DFT results

[r2SCAN+SOC] Cu₅Pd [Cmmm], (100) surface plane, 7.3 Å film (remark: doubtful: it includes the strain energy of another functional's geometry): surface formation energy = 1.74 J m-2
[r²SCAN] VAlO3 [P21/m], (100) surface, 14.7 Å film (remark: not the ground state): surface formation energy = 1.61 J m-2
[WC] TiAl8 [I4/mmm], (110) surface, 12.2 Å film (remark: doubtful: it includes the strain energy of another functional's geometry): surface formation energy = 1.06 J m-2
[DFT-LDA] ZnMg₂S₂Se [Cmc2₁], (100) surface plane, 11.9 Å film (remark: doubtful: it includes the strain energy of another functional's geometry): surface formation energy = 0.65 J m-2
[r2SCAN+rVV10] NiNbTi [Ima2], (010) surface plane, 12.1 Å film: surface formation energy = 2.71 J m-2
[HSE03] Si₂C [I4₁/amd], (110) surface plane, 8.0 Å film (remark: doubtful: it includes the strain energy of another functional's geometry): surface formation energy = 2.06 J m-2
[EAM (force field)] CuAl6 [I4/mmm], (101) surface, 8.4 Å film: surface formation energy = 1.18 J m-2
[MACE-MPA-0 (machine-learned potential)] SnHfGe₂O₈ [Imm2], (100) surface plane, 9.8 Å film: surface formation energy = 0.80 J m-2
[r2SCAN+SOC] SnRh₈ [I4/mmm], (110) surface plane, 11.5 Å film: surface formation energy = 2.50 J m-2
[DFT-LDA] ordered Mg₀.₂Cd₀.₈O [I4/mmm], (110) surface plane, 9.3 Å film (remark: doubtful: it includes the strain energy of another functional's geometry): surface formation energy = 0.98 J m-2
[HSE] Mg4Pd3Au [R-3m], (11-20) surface, 9.0 Å film (remark: doubtful: it includes the strain energy of another functional's geometry): surface formation energy = 1.05 J m-2
[GGA-PBEsol] Al₄Cr₂Zr [I4/mmm], (101) surface plane, 3.9 Å film: surface formation energy = 1.70 J m-2
[PET-OMat-S (machine-learned potential)] ZrAuGa [F-43m], (110) surface, 4.4 Å film: surface formation energy = 1.51 J m-2
[GGA-PBEsol] SnAg [I4/m], (101) surface plane, 8.9 Å film: surface formation energy = 0.57 J m-2
[SOGGA] RhPt2Ni2Al5 [P4/mmm], (110) surface, 4.2 Å film (remark: doubtful: it includes the strain energy of another functional's geometry): surface formation energy = 1.88 J m-2
[r2SCAN+D3(BJ)-ATM] ordered Cd₀.₆Zn₀.₄Te [I4̄m2], (100) surface plane, 8.9 Å film (remark: doubtful: it includes the strain energy of another functional's geometry): surface formation energy = 0.36 J m-2
[GGA-PBEsol] SmCo2Ge2 [I4/mmm], (101) surface, 7.3 Å film: surface formation energy = 1.76 J m-2
[HSE] Zr₃Se [I4̄], (110) surface plane, 7.8 Å film (remark: doubtful: it includes the strain energy of another functional's geometry): surface formation energy = 1.54 J m-2
[r²SCAN] CoPSe [Pbca], (001) surface plane, 11.1 Å film: surface formation energy = 0.68 J m-2
[optPBE-vdW] Ti2NiAl [I4/mmm], (100) surface, 8.2 Å film (remark: doubtful: it includes the strain energy of another functional's geometry): surface formation energy = 1.83 J m-2
[HSE] PdTa₈ [I4/mmm], (100) surface plane, 4.8 Å film (remark: doubtful: it includes the strain energy of another functional's geometry): surface formation energy = 3.20 J m-2
[r²SCAN] Cu₂Ta [P6/mmm], (112̄0) surface plane, 4.2 Å film: surface formation energy = 2.20 J m-2
[SCAN+rVV10] SnPbMgS₃ [P3m1], (112̄0) surface plane, 5.9 Å film (remark: doubtful: it includes the strain energy of another functional's geometry): surface formation energy = 0.61 J m-2
[r2SCAN+SOC] Zn₂AuLa₃ [P4/mmm], (110) surface plane, 7.9 Å film (remark: doubtful: it includes the strain energy of another functional's geometry): surface formation energy = 0.88 J m-2
[PET-MAD-S 1.6 (machine-learned potential)] WCa₃N₃ [P6₃/m], (0001) surface plane, 10.0 Å film: surface formation energy = 0.79 J m-2
[GGA-PBEsol] Pd₃Pt₅ [P4/mmm], (110) surface plane, 3.9 Å film: surface formation energy = 2.18 J m-2
[r2SCAN+SOC] Pd₄PtTa₂ [C2/m], (100) surface plane, 8.9 Å film: surface formation energy = 2.24 J m-2
[DFT-LDA] La₂NSeF [C2/m], (110) surface plane, 7.6 Å film (remark: doubtful: it includes the strain energy of another functional's geometry): surface formation energy = 1.23 J m-2
[GGA-PBEsol] MoW₂Nb₂Ta [Amm2], (010) surface plane, 4.5 Å film: surface formation energy = 2.95 J m-2
[sX-LDA] LaNaSe₂ [R3̄m], (112̄0) surface plane, 13.0 Å film (remark: doubtful: it includes the strain energy of another functional's geometry): surface formation energy = 0.79 J m-2
[PET-OMAD-S (machine-learned potential)] TiSc₄N₅ [I4/mmm], (110) surface plane, 4.4 Å film: surface formation energy = 1.32 J m-2
[HISS] AgP₃O₈ [C2/m], (110) surface plane, 8.2 Å film (remark: doubtful: it includes the strain energy of another functional's geometry): surface formation energy = 0.09 J m-2